First-principles data

We ran PBEsol ΔSCF on r2SCAN+rVV10 geometries on a surface As atom (bonded to Ga, and to N of the adsorbate; 0.1 Å above the adsorbate-free surface's top heavy atom) beside reacted NF3 (split into FN (on As and Ga) and 2 × F (on Ga)) on bare GaAs(110) (coverage 0.74 per nm²) (remark: its lab check passed, but had no case like this; its calibration, in a metal, may not carry over; other products may be lower; less sure, as electrons probably drifted into a level that the hole pulls down) and found that its As 3d5/2 core ionization energy (relative to the vacuum level of the surface with no adsorbate, calibrated using one experimental peak) is 46.44 eV.

We ran PBEsol ΔSCF on r2SCAN+rVV10 geometries on a surface As atom (bonded to 2 Ga and In, and to F of the adsorbate; 0.7 Å below the adsorbate-free surface's top heavy atom) beside reacted SF6 (split into F3S (with no bond to the surface), F (on In), F (on As) and F (on Ga)) on bare In0.5Ga0.5As(110) (coverage 0.69 per nm²) (remark: its lab check passed, but had no case like this; the alloy is an ordered stand-in; its calibration, in a metal, may not carry over; other products may be lower) and found that its As 3d5/2 core ionization energy (relative to the vacuum level of the surface with no adsorbate, calibrated using one experimental peak) is 46.77 eV.